First-principles data

SCAN+rVV10 predicts that AlBN2 (No. 115) (ε = -4.5% along [100], all other strain components zero) has an energy relative to the unstrained cell of 34.54 meV/atom and a uniaxial stress, positive in tension of -31.92 GPa.

r2SCAN+SOC gives Al8P4As3Sb (P3m1) (-1.5% uniaxial strain along [11-20]) an energy relative to the unstrained cell of 1.975 meV/atom and a uniaxial stress, positive in tension of -1.894 GPa.

r2SCAN predicts that Sc3GaN4 (Pmmm) (+2.4% biaxial strain in the (010) plane, other dimensions held) has an energy relative to the unstrained cell of 18.32 meV/atom and a mean in-plane stress, positive in tension of 10.69 GPa.

PET-OMat-S (machine-learned potential) gives zinc-blende GaSb (F-43m) (+2% biaxial strain in the (001) plane) an energy relative to the unstrained cell of 5.348 meV/atom and a mean in-plane stress, positive in tension of 1.357 GPa.

r2SCAN+D3(BJ) gives Bi3S3O2 (No. 139) (ε = +3% along [100], all other strain components zero) an energy relative to the unstrained cell of 8.292 meV/atom and a uniaxial stress, positive in tension of 4.194 GPa.

r2SCAN-L predicts that HZO (No. 65) (under biaxial strain of +0.5% in the (100) plane) has an energy relative to the unstrained cell of 0.854 meV/atom and a mean in-plane stress, positive in tension of 2.740 GPa.

r2SCAN predicts that In5GaP5As (No. 156) (under biaxial strain of +2% in the (11-20) plane) has an energy relative to the unstrained cell of 8.535 meV/atom and a mean in-plane stress, positive in tension of 2.653 GPa.

PBEsol+SOC gives rhombohedral antimony (under biaxial strain of -0.5% in the (11-20) plane) an energy relative to the unstrained cell of 0.408 meV/atom and a mean in-plane stress, positive in tension of -0.443 GPa.

PET-OMat-S (machine-learned potential) gives Ga5P3Sb2 (No. 160) (under biaxial strain of +1% in the (11-20) plane) an energy relative to the unstrained cell of 1.964 meV/atom and a mean in-plane stress, positive in tension of 1.256 GPa.

GFN1-xTB (tight binding) gives α-Sn (Fd-3m) (+2% biaxial strain in the (111) plane) an energy relative to the unstrained cell of 8.579 meV/atom and a mean in-plane stress, positive in tension of 1.834 GPa.

r2SCAN+D3(BJ) predicts that 3R-tungsten disulfide (+3.6% uniaxial strain parallel to [11-20]) has an energy relative to the unstrained cell of 15.65 meV/atom and a uniaxial stress, positive in tension of 7.547 GPa.

PBEsol predicts that Sr2CaGaN3 (No. 123) (strained +1.8% in shear between [110] and [001]) has an energy relative to the unstrained cell of 0.593 meV/atom and a shear stress of 0.591 GPa.

r2SCAN gives zinc-blende InP (F-43m) (+2.4% shear strain between [110] and [001]) an energy relative to the unstrained cell of 2.124 meV/atom and a shear stress of 1.101 GPa.

PBEsol predicts that InGa5Sb6 (R3) (+1% biaxial strain in the (0001) plane) has an energy relative to the unstrained cell of 2.072 meV/atom and a mean in-plane stress, positive in tension of 1.106 GPa.

LDA predicts that Ga2Te3 (I41md) (-0.75% biaxial strain in the (001) plane) has an energy relative to the unstrained cell of 0.827 meV/atom and a mean in-plane stress, positive in tension of -0.509 GPa.

GFN1-xTB (tight binding) predicts that Pb4SSe2Te (No. 123) (under biaxial strain of +0.5% in the (001) plane) has an energy relative to the unstrained cell of 1.122 meV/atom and a mean in-plane stress, positive in tension of 1.446 GPa.

CHGNet 0.3.0 (machine-learned potential) gives Heusler ScPd2Sn (Fm-3m) (+1% uniaxial strain along [001]) an energy relative to the unstrained cell of -0.032 meV/atom and a uniaxial stress, positive in tension of -0.066 GPa.

PBEsol predicts that Cu4Ni2Sn3Sb3 (R32) (+2% biaxial strain in the (11-20) plane) (remark: doubtful) has an energy relative to the unstrained cell of 6.483 meV/atom.

r2SCAN gives PbSi5 (No. 12) (under biaxial strain of +2.4% in the (001) plane) an energy relative to the unstrained cell of 13.98 meV/atom and a mean in-plane stress, positive in tension of 3.942 GPa.

PET-OMAD-S (machine-learned potential) gives GeSi2 (No. 74) ((001) in-plane biaxial strain of -3%, no out-of-plane cell relaxation) an energy relative to the unstrained cell of 23.09 meV/atom and a mean in-plane stress, positive in tension of -6.336 GPa.

MACE-MPA-0 (machine-learned potential) gives LiCdInSe3 (No. 8) (under biaxial strain of +2.4% in the (001) plane) an energy relative to the unstrained cell of 4.821 meV/atom and a mean in-plane stress, positive in tension of 1.126 GPa.

PET-MAD-S 1.6 (machine-learned potential) gives NaGaAs (C2/m) (+2.25% shear strain between [001] and [010]) an energy relative to the unstrained cell of 0.495 meV/atom and a shear stress of 0.308 GPa.

SG4 gives wurtzite aluminum arsenide (-1.2% uniaxial strain parallel to [0001]) an energy relative to the unstrained cell of 1.357 meV/atom and a uniaxial stress, positive in tension of -1.559 GPa.

MS0 gives orthorhombic MgSiN2 (Pna21) (-0.8% biaxial strain in the (001) plane) an energy relative to the unstrained cell of 2.079 meV/atom and a mean in-plane stress, positive in tension of -3.533 GPa.

SOGGA11 gives Ti4Ni4In2BiSb (No. 82) (under biaxial strain of -1.5% in the (001) plane) an energy relative to the unstrained cell of 6.277 meV/atom and a mean in-plane stress, positive in tension of -3.254 GPa.

r2SCAN predicts that HfSeH2 (Pmn21) (+2% uniaxial strain along [100], other dimensions held) has an energy relative to the unstrained cell of 3.390 meV/atom and a uniaxial stress, positive in tension of 4.433 GPa.

PET-OMat-S (machine-learned potential) predicts that RbMgAgTe2 (I-4m2) (-0.5% uniaxial strain along [001]) has an energy relative to the unstrained cell of 0.060 meV/atom and a uniaxial stress, positive in tension of -0.119 GPa.

CHGNet 0.3.0+D3(BJ) (machine-learned potential) predicts that alpha-bismuth oxide ((001) in-plane biaxial strain of +1.6%, no out-of-plane cell relaxation) (remark: doubtful: it relaxed to a cell whose proportions differ from the given one's by over 8%) has an energy relative to the unstrained cell of 2.990 meV/atom and a mean in-plane stress, positive in tension of 1.754 GPa.

SevenNet-l3i5 (machine-learned potential) gives SrCu (No. 166) (ε = -3% along [0001], all other strain components zero) an energy relative to the unstrained cell of 2.952 meV/atom and a uniaxial stress, positive in tension of -1.007 GPa.

LDA predicts that lithium peroxide (No. 12) (-1.2% uniaxial strain parallel to [010]) has an energy relative to the unstrained cell of 0.410 meV/atom and a uniaxial stress, positive in tension of -1.097 GPa.

vdW-DF-cx gives Cu2ZnSiS2Te2 (C2) (+1.5% biaxial strain in the (001) plane, other dimensions held) an energy relative to the unstrained cell of 4.573 meV/atom and a mean in-plane stress, positive in tension of 2.091 GPa.

MACE-MPA-0 (machine-learned potential) predicts that GaAlB2P4 (No. 6) (under biaxial strain of -1.6% in the (100) plane) has an energy relative to the unstrained cell of 4.833 meV/atom and a mean in-plane stress, positive in tension of -3.089 GPa.